Q: What does r2SCAN+rVV10 give for polar orthorhombic ZrO2 (space group 29) with cation-site Y at 6.25% and compensating O vacancies on 1.56% of the O sublattice ((001) film, εxx = εyy = -2%, single SQS cell (Zr30Y2O63))?
A: The mean Born dynamical charge of Y is 4.01 e, the mean Born dynamical charge of Zr is 5.35 e and the mean Born dynamical charge of O is -2.67 e.

Task: estimate the PBEsol ΔSCF on r2SCAN+rVV10 geometries result for a C atom (bonded to 3 H and C; one of 2 alike) of intact adsorbed ZnEt2 on clean α-Al2O3(0001) surface (at a coverage of 0.73/nm²) (remark: not checked against measurements; at best metastable, as a reacted form is lower).
Answer: core-level C 1s binding-energy shift (relative to C bonded to 3 H and C in gaseous ZnEt2) -0.25 eV

Task: estimate the PBEsol ΔSCF on r2SCAN+rVV10 geometries result for a C atom (bonded to 3 H and Si; one of 6 alike) of intact adsorbed SiMe3(NHSiMe3) on bare Ru(0001) (coverage 0.99 per nm²) (remark: its lab check passed, but had no case like this; at best metastable, as a reacted form is lower; the hole is probably overscreened in this small cell; a charge-transfer final state, so the main line may lie higher).
Answer: carbon 1s electron binding energy below the Fermi level after calibration against a single experimental peak 284.53 eV

Task: estimate the LAK on r2SCAN geometries result for a Zn atom (bonded to 5 O at 1.98 to 2.15 Å) in glassy InGaZnO4 (quenched, defect-free, sample ID 6) (remark: such values missed their lab check; a learned potential made the glass).
Answer: QCC C_Q for Zn-67 15.7 MHz

Q: What does r2SCAN+rVV10 give for SiH2(NMe2)2 adsorbed on α-cristobalite SiO2(101) with 2.4 OSiMe3 and 2.4 OH per nm² (molecularly adsorbed at 0.61 per nm²) (remark: distant slab atoms move, so it may depend on the cell's size; one of several forms of this termination)?
A: The adsorption-induced deformation energy of the surface is 0.48 eV, the distortion energy of the adsorbate, E_dist,ads is 0.10 eV, the interaction energy of the deformed adsorbate and surface is -1.28 eV and the E_ads,nl (nonlocal dispersion part of the adsorption energy) is -0.69 eV.

Q: What does r2SCAN+rVV10 on rescaled r2SCAN geometries give for B trapped at a vacancy in Ir in Fm-3m (B next to 5 Ir, including the vacancy's formation, B taken from α-rhombohedral B) (remark: not checked against measurements)?
A: The solution energy E_sol excluding zero-point energy is 1.60 eV.

Task: estimate the transition-state theory on optB88-vdW//r2SCAN+rVV10 result for Mo(CO)6 adsorbed on a full inhibitor layer of butyltrihydroxysilane (bound by Si(nBu)(OH)3 → SiC4H11O3* + ½ H2; 5.4 per nm²), less one molecule per cell, on bare W(110) (1.48 nm² cell, gas at 10 Pa) (remark: not checked against measurements; the reference layer relaxed to a lower form; with estimated vibrations).
Answer: log₁₀ of the equilibrium fractional surface coverage of the undissociated molecule at 250 °C, reactions excluded -5.9

Q: What does DD-PBE0 on HSE06 geometries give for interstitial Ta in β-Si3N4 in P63/m (charge +2, spin 3/2, about S6 symmetry, nucleus: Si with 4 N at 1.72 to 1.74 Å, 4.55 Å from the atom with the most spin, mean of 6 alike)?
A: The N↑ − N↓ in the atom's Voronoi cell is 0.002 electrons.

Q: What does transition-state theory on HSE06-D3(BJ)//r2SCAN+rVV10 give for the etch step (*Si)2(*SiH)Si(OH) + H2O(g) → (*Si)(*SiH)Si(OH)2 + *SiH (H2O breaking the Si-Si back bond) on (2×1) Si(100) with one hydrogen atom chemisorbed on each atom of the surface dimers (1.18 nm² slab model) (remark: r2SCAN+rVV10 missed its lab check on barriers)?
A: The base-10 logarithm of the reaction rate in s⁻¹ per unoccupied site, starting from the gaseous reactant at 1 Torr and 25 °C is -17.8, the base-10 logarithm of the reaction rate in s⁻¹ per unoccupied site, starting from the gaseous reactant at 1 Torr and 250 °C is -9.5, the base-10 logarithm of the reaction rate in s⁻¹ per unoccupied site, starting from the gaseous reactant at 1 Torr and 600 °C is -4.9, the decadic logarithm of the barrier-crossing rate constant in s⁻¹ from the adsorbed state at 25 °C is -15.1, the decadic logarithm of the barrier-crossing rate constant in s⁻¹ from the adsorbed state at 250 °C is -3.9 and the decadic logarithm of the barrier-crossing rate constant in s⁻¹ from the adsorbed state at 600 °C is 2.1.

Q: What does RPBE//rev-vdW-DF2 give for the reaction CH3CH(CH3)NCH(O)CHNCH(CH3)CH3* → iPr-dad* + O* on Ni(111) (iPr-dad: 1,4-diisopropyl-1,4-diazabutadiene)?
A: The transition-state energy relative to the adsorbed reactant is 0.63 eV.

Q: What does DD-RSH-CAM give for substitutional Ni on the Hf site in monoclinic hafnium dioxide (remark: this method missed its lab check)?
A: The maximum stable charge state is 2 e and the lowest value of q among the stable charge states is -2 e.

Task: estimate the scalar-relativistic CCSD(T) result for the Be–Cd pair (neutral atoms, isolated) (lowest state found, head-on (180° c.m. scattering), c.m. energies) (remark: not checked against measurements).
Answer: internuclear separation at closest approach for E = 3 eV 1.757 Å, internuclear separation at closest approach for E = 10 eV 1.384 Å, internuclear separation at closest approach for E = 30 eV 1.068 Å, internuclear separation at closest approach for E = 300 eV 0.568 Å, internuclear separation at closest approach for E = 1000 eV 0.3631 Å and internuclear separation at closest approach for E = 3000 eV 0.2258 Å

Task: estimate the B3LYP-D4/C-PCM result for the transition state in the aqueous oxidation of the Ge-H bond of GeH(GeH3)2-H (a cluster model of germanium) by HO2⁻ (3 further explicit waters, etchant at 1 mol/L, one-step oxidation; at this point: Ge-O forms, H-O forms, Ge-H breaks and O-O breaks).
Answer: Ge–H_LG distance (LG: leaving group) 1.661 Å, magnitude of the imaginary wavenumber 743 1/cm, Ge···O distance for the bond being formed 2.882 Å and angle between the forming bond and the leaving-group bond 10 deg

Q: What does HISS give for a Si vacancy with added H near the interface of SiO2 on the polar faces of 4H-SiC (in the 4H-SiC, 3.2 Å away from interface 1 with SiO2, Si face (0001)) (remark: one site in one model; the passivant doesn't stay bonded at the defect; the defect moves or rebonds away from this site; the same calculation in HSE06 missed its lab check)?
A: The +3/+1 trap level above the valence band edge of 4H-SiC is 0.45 eV.

Task: estimate the transition-state theory on rev-vdW-DF2//r2SCAN+rVV10 (no better than guessing on published processes) result for the initial uptake of HfCl4 after the inhibitor 3-hexyne (100 Pa; a full layer wherever it stays) on amorphous MoO3 with 4.1 OH per nm² (a model of molybdenum's native oxide) versus amorphous SiO2 with 4.1 OH per nm² (precursor at 10 Pa) (remark: this method missed its lab check on sticking probabilities; first steps on ideal surfaces, not a film's selectivity; one patch of a glass that a learned potential made; the slab has a lower form; this approach missed its lab check on selectivity; uptake on oxidised Mo is rough).
Answer: log₁₀(r(oxidised Mo)/r(SiO2)), T = 150 °C -0.1, log₁₀(r(oxidised Mo)/r(SiO2)), T = 250 °C 0.0 and log₁₀(r(oxidised Mo)/r(SiO2)), T = 350 °C 0.2

Q: What does DFT (r2SCAN) give for tetragonal (P42/nmc) HfO2 with Y on 6.25% of the cation sites and Ta on 6.25% of the cation sites (clamped to the polar phase's (001) plane at -2% biaxial strain, in its own lowest orientation, one quasi-random Hf28Y2Ta2O64 cell) (remark: not checked against measurements; the tetragonal cell is distorted, and is tetragonal only on average)?
A: The smallest pseudocubic lattice constant is 4.941 Å, the intermediate edge length of the pseudocubic cell is 5.150 Å and the length of the longest pseudocubic cell edge is 5.287 Å.

Q: What does rev-vdW-DF2 give for solid-state GeH4 (crystal of discrete molecules, P212121, 4 f.u. per primitive cell) (remark: this method missed its lab check on differences between like compounds; this functional's sublimation energies depend on the pseudopotentials)?
A: The sublimation energy excluding zero-point and thermal contributions is 19.1 kJ mol⁻¹, the Δ_subH at 298 K is 14.4 kJ mol⁻¹, the intermolecular cohesive energy (molecules fixed in their crystal conformation) is 19.2 kJ mol⁻¹ and the ΔE_relax (isolated molecule, crystal geometry → optimized geometry) is 0.0 kJ mol⁻¹.

Q: What does PBE0-D3(BJ)/SMD//B3LYP-D4 give for the aqueous oxidation of the Si-H bond of SiH(SiH3)2-H (a cluster model of silicon) by H2O2 with H3O⁺ (one-step oxidation mechanism, with 3 additional explicit waters, etchant as a preformed complex at 1 M) (remark: this method missed its lab check; the change with temperature is unreliable)?
A: The lg(k/s⁻¹) per bond from Eyring theory at 80 °C and c(preassociated etchant) = 1 mol/L is -6.0.

Task: estimate the LAK with a full core hole on r2SCAN geometries result for an O atom (neighbours Zn at 1.96 Å (which has 4 O), In at 2.02 Å (4 O), In at 2.12 Å (5 O)) in a-In–Ga–Zn–O with cation ratio In:Ga:Zn = 5:1:6 (melt-quench model no. 3, without defects, 1 eV smearing, energy calibration from the experimental ZnO peak position) (remark: such values missed their lab check; a learned potential made the glass).
Answer: rising-edge energy at 0.25 Mb in the O K-edge absorption spectrum 530.94 eV, center of mass of the O K-edge XAS spectrum between 528 and 548 eV 538.59 eV, O K-edge XAS peak position (1st of 3 peaks) 532.6 eV, photon energy of O K-edge absorption peak 2 of 3 538.6 eV and oxygen K-edge NEXAFS peak position (3rd peak out of 3) 540.7 eV

Q: What does HSE06 + Boltzmann transport with a constant mean free path give for AlB2-type magnesium diboride (DFT-r2SCAN optimised crystal structure) (remark: the same calculation in r2SCAN missed its lab check)?
A: The nH(295 K) from the magnitude of the mean Hall coefficient is 5.71 ×10²² cm⁻³ and the μH/λ at 295 K (mean free path λ in nm) is 1.12 cm²/(V s).

Q: What does harmonic transition-state theory on rev-vdW-DF2 give for CO dissociation (CO* → C* + O*) on Mo(110) with atomic carbon preadsorbed at 8.9 nm⁻² (lateral cell area: 1.12 nm²) (remark: this method missed its lab check on clean surfaces' barriers; the layer has a lower arrangement that the search missed; the surface itself rearranges; the layer rearranges into a higher form than its reference, and a lower one may exist; may include a further rebuilding of the surface; any barrier to entering the layer is left out)?
A: The log10 of the unblocked reaction probability per gas-surface encounter at 300 °C (no blocking by the layer) is 0.0.

Q: What does ωB97M(2)//PBE0-D3(BJ) give for the gas-phase reaction Sn(Me-amd)2 → Sn(Me-amd) + Me-amd (Me-amd: N,N'-dimethylacetamidinato) (remark: not checked against measurements)?
A: The bond dissociation enthalpy (BDE) at 298 K is 309.4 kJ mol⁻¹.

Q: What does optB86b-vdW on r2SCAN geometries give for Fe on Si's site in NiSi in Pnma (remark: not checked against measurements)?
A: The Fe impurity formation energy, referenced to bulk Fe and bulk Si is 1.74 eV.

Task: estimate the RPBE//rev-vdW-DF2 result for the reaction ZrCl* → Zr* + Cl* on Si-terminated ZrSi2(021) (axes c < a < b) (remark: this method puts whole depositions too far uphill).
Answer: reaction energy E_rxn, non-interacting separate adsorbates 0.89 eV

Task: estimate the transition-state theory with Eckart tunneling on ωB97M-V//ωB97X-D3(BJ) result for the gas-phase reaction HfI4 + C6H5OH → Hf(OC6H5)I3 + HI (second reactant: a molecular model of a phenolic hydroxyl; surface modeled: an oxidised carbon mask, or a resist) (remark: not checked against measurements).
Answer: base-10 logarithm of the high-pressure-limit probability of reaction per collision at 100 °C -6.2, base-10 logarithm of the high-pressure-limit probability of reaction per collision at 200 °C -6.0, base-10 logarithm of the high-pressure-limit probability of reaction per collision at 300 °C -5.8 and base-10 logarithm of the high-pressure-limit probability of reaction per collision at 400 °C -5.7

Q: What does ωB97M-V/SMD//B3LYP-D4 give for the aqueous cleavage of the Ge-H bond of Ge(GeH3)2(OH)-H (a cluster model of germanium) by water (3 further explicit waters, in pure water, direct path with no adduct) (remark: this method missed its lab check)?
A: The reactant-complex free energy at 25 °C, referenced to the free reactants is 13.2 kJ mol⁻¹, the relative Gibbs free energy of the TS for Ge–O formation, Ge–H cleavage and 3 H transfers at 25 °C (separated reactants = 0) is 160.9 kJ mol⁻¹ and the product-complex free energy at 25 °C, referenced to the free reactants is -4.1 kJ mol⁻¹.

Q: What does RPBE-D3//r2SCAN+rVV10 give for Hf(NEtMe)4 adsorbed on Si0.5Ge0.5(100)-(2×1), with one H on each dimer atom (coverage 0.41 per nm², intact) (remark: not checked against measurements; one random arrangement of the alloy)?
A: The E_slab+ads − E_slab − E_ads,free is -0.69 eV.

Task: estimate the r2SCAN+rVV10 result for La-doped m-Hf0.5Zr0.5O2 (P21/c), 6.25 cat% La, with 1.56% compensating O vacancies (on a (001) polar-phase template at 0% epitaxial strain, in its own energetically favored orientation, one Hf15Zr15La2O63 quasirandom configuration).
Answer: effective coordination number around O 3.3 and d_mean(O), bond length 2.139 Å

Q: What does ωB97M-V//ωB97X-D3(BJ) give for loss of Cl⁺ from gas-phase TaCl4Br⁺ leaving neutral TaCl3Br (remark: not checked against measurements)?
A: The ΔE_diss(0 K) is 6.69 eV.

Q: What does r2SCAN + T-matrix and Boltzmann transport give for substitutional Fe on the Ga site in β-gallia in No. 12 (defect density 1e20 cm⁻³, oct. Ga site, charge state 0, 2S = 5) (remark: this method missed its lab check; leaves out scattering by the defect's spin or reorientation; the change in the bonds probably reaches beyond the atoms calculated; the longest shear waves are probably too slow)?
A: The average inverse phonon lifetime due to defects at 1 THz is 0.012 ns⁻¹.

Task: estimate the r2SCAN+rVV10 result for an unsupported (110) nanosheet of 6 cation layers taken from cubic rock-salt AlN (Fm-3m) (without adsorbed species) (remark: not checked against measurements).
Answer: average bond length of 4-fold coordinated surface N 1.97 Å and average Bader charge on surface N atoms bonded to 4 cations -2.27 e

Q: What does r2SCAN-D4//ωB97X-D3(BJ) give for the gas-phase reaction SiCl(CH3)3 + SiH3NHSiH3 → Si(CH3)3(N(SiH3)2) + HCl (second reactant: a molecular model of an imide bridge; surface modeled: silicon nitride) (remark: not checked against measurements)?
A: The enthalpy change from reactants to products at 298 K is 39.8 kJ mol⁻¹.